Calculated properties

| formula | symmetry | system | theory | lattice constant a [Å] | b lattice parameter [Å] | cell parameter along the c axis [Å] | crystallographic density Dx [g/cm³] | mean nearest-neighbour distance [Å] | shortest O–neighbor distance in the first coordination shell [Å] |
|---|---|---|---|---|---|---|---|---|---|
| V3CrO8 | C2/m | +1.5% biaxial strain in the (100) plane | DFT (PBE) | 8.966 | 5.799 | 4.640 | 4.582 | 1.917 | 1.893 |